First-principles data

am-InGaZnO4, O atom (bonded to 2 In and 2 Zn; 2.99 Å from the defect) at interstitial H (charge +1; as a hydroxyl; nearest metals Ga at 2.3 Å, Zn at 2.4 Å, Zn at 2.6 Å, In at 2.8 Å and In at 2.8 Å) by HSE06 on r2SCAN geometries (remark: such values missed their lab check; a learned potential made the glass; includes a lasting rearrangement of the glass) → quadrupole coupling C_Q of ¹⁷O 1.16 MHz
Pd_6 cluster on low-cristobalite SiO2(101) with 4.9 single silanol groups per square nanometre, most favorable adsorption geometry found, cluster unreacted with the surface by PBEsol (remark: the same calculation in r2SCAN+rVV10 missed its lab check; may include a change of the surface itself) → binding energy per atom against isolated adatoms (positive if bound) 0.89 eV, energy to detach one atom as an isolated adatom 1.46 eV, energy per atom relative to the bulk metal 1.95 eV, binding energy per atom against free atoms (positive if bound) 2.49 eV, energy to split into adsorbed clusters of 4 and 2 atoms 2.31 eV